DFT results

Calculations on tris(methylcyclopentadienyl)yttrium adsorbed on bare TiN(100) (1.16 nm² cell) with r²SCAN+rVV10 (remark: not checked against measurements) yield an energy of molecular adsorption, with negative values meaning bound of -1.13 eV. With HSE06-D3(BJ)//r²SCAN+rVV10, we obtain for bis(1-dimethylamino-2-propoxo)copper adsorbed on amorphous SiO2 with 4.1×10¹⁴ OH/cm² (1.45 nm² of surface per supercell) (remark: not checked against measurements; one patch of a glass that a learned potential made; the slab has a lower form) an energy of molecular adsorption, with negative values meaning bound of -2.11 eV. With optB88-vdW//r²SCAN+rVV10, we obtain for the reaction O-[C2H6ClSi]* + HfCl4 → O-HfCl3* + [C2H6ClSi]Cl at a full inhibitor layer of dichlorodimethylsilane (bound by SiMe2Cl2 + H* → SiC2H6Cl* + HCl; 3.3 per nm²), less one molecule per cell, on amorphous HfO2 with 6.7×10¹⁴ OH/cm² (1.19 nm² of surface per supercell) (remark: not checked against measurements; one patch of a glass that a learned potential made; other bonds change too) a ΔE_rxn (separated reactants → adsorbed products) of -0.31 eV and a reaction energy between isolated reactants and isolated products of -0.24 eV. Calculations on bis(acetylacetonato)dicarbonylruthenium adsorbed on a full inhibitor layer of butanethiol (bound by BuSH → C4H9S* + ½ H2; 5.7 per nm²) on clean (0001) surface of ruthenium (1.57 nm² surface unit cell, gas-phase pressure of 10 Pa) with transition-state theory on rev-vdW-DF2//r²SCAN+rVV10 (remark: not checked against measurements; with estimated vibrations) yield a log10 θ_eq of the intact molecule at 250 °C, neglecting reactions of -10.8. With transition-state theory on rev-vdW-DF2//r²SCAN+rVV10, we obtain for the reaction [C4H9S]* + Ru(tmm)(CO)3 → [C4H9S]Ru(tmm)(CO)2* + CO (Ru(tmm)(CO)3 = tricarbonyl(trimethylenemethane)ruthenium) at a full inhibitor layer of butanethiol (bound by BuSH + OH* → C4H9S* + H2O; 4.1 per nm²) on amorphous MoO3 with 4.1 OH per nm² (a model of molybdenum's native oxide) (1.46 nm² cell, gas at 10 Pa) (remark: not checked against measurements; from a constrained structure, not a true saddle; one patch of a glass that a learned potential made; with estimated vibrations) an Arrhenius activation energy E_a with the adsorbed state as initial state, T = 250 °C of 2.37 eV, a common logarithm of the forward reaction rate coefficient (per second, from the adsorbed state) at 250 °C of -8.8, a common logarithm of the rate coefficient for the reverse process (per second) at 250 °C of 5.6 and a log10 γ (γ = reaction probability per collision) at 250 °C of -21.2. With transition-state theory on rev-vdW-DF2//r²SCAN+rVV10, we obtain for the reaction Hf(NMe2)4 → Hf(NMe2)3* + NMe2* (Hf(NMe2)4 = tetrakis(dimethylamido)hafnium) at a full inhibitor layer of aniline (bound by aniline → C6H6N* + ½ H2; 3.7 per nm²), less one molecule per cell, on bare Cu(110) (1.08 nm² cell, gas at 10 Pa) (remark: not checked against measurements; the product can fall back, so it assumes a further step that takes 1 s; with estimated vibrations) a log10(r_net / s⁻¹) per site at 150 °C, competing reactions neglected of -11.5, a log10(r_net / s⁻¹) per site at 250 °C, competing reactions neglected of -12.8 and a log10(r_net / s⁻¹) per site at 350 °C, competing reactions neglected of -13.7. With r²SCAN+rVV10, we obtain for the reaction [C8H18O3P]H* + MoCl5 → [C8H18O3P]MoCl4* + HCl at a full inhibitor layer of octylphosphonic acid (bound by OctPO3H2 → PC8H18O3* + ½ H2; 5.4 per nm²) on clean (110) surface of tungsten (1.48 nm² of surface per supercell) (remark: not checked against measurements; from a constrained structure, not a true saddle) an energy of the transition state with respect to the separated reactants of 1.51 eV.